Computed values

Compound & Symmetry & Case & Method & Remark & Result \\
\hline
B2 ruthenium aluminide & - & uniaxial strain ∥ [001]: +2.4% & DFT-PBE & - & lowest optical phonon at the zone centre (negative if imaginary) 300.9 cm⁻¹ \\
SnGe$_{3}$Si$_{2}$N$_{8}$ & Pm & - & DFT-r2SCAN & - & volume 12 Å³/atom \\
ZrAg5Sn2 & Pmm2 & - & DFT-PBEsol & - & volume 19 Å³/atom \\
Sn$_{2}$GeSiO$_{8}$ & I$\bar{4}$ & +1.6% biaxial strain parallel to (110) & HSE06@PBE & - & theoretical band gap 3.2 eV \\
In$_{2}$PI & P$\bar{6}$m2 & at a pressure of 4 GPa & rev-vdW-DF2 & - & volume 30 Å³/atom \\
SbNbSe$_{4}$ & Cmmm & lattice parameters set to SbNbS$_{4}$ values & DFT (LDA) & - & theoretical band gap 0.0 eV \\
Sr2TiFeO6 & P4/mmm & - & DFT-PBE & - & density of states within about 0.2 eV of the Fermi level 0.259 states/eV per atom; spin polarisation near the Fermi level -71.74 %; largest spin moment on one atom 2.399 μB \\
nitratine (NaNO3) & R-3c & at 8 GPa & DFT-r2SCAN & doubtful & hole mass (harmonic mean over directions) 6.243 m_e \\
B1 germanium carbide & - & - & PBE+D3(BJ) & - & density 6.865 g/cm³; mean distance to the nearest neighbour 2.171 Å; lattice constant a 4.343 Å; shortest distance from Ge to another atom 2.171 Å \\
ZnSiN2 & R-3m & - & DFT-PBE & doubtful: it includes the strain energy of another functional's geometry & formation energy -0.3 eV/atom \\
Mg$_{2}$Zn$_{2}$S$_{3}$Se & P3m1 & +2.4% biaxial strain parallel to (10$\bar{1}$0) & MACE-MPA-0 (machine-learned potential) & - & volume 23 Å³/atom \\
Ba2PbSnO6 & P4/mmm & - & MACE-MPA-0 (machine-learned potential) & without LO-TO splitting & highest zone-center phonon frequency 636 cm-1 \\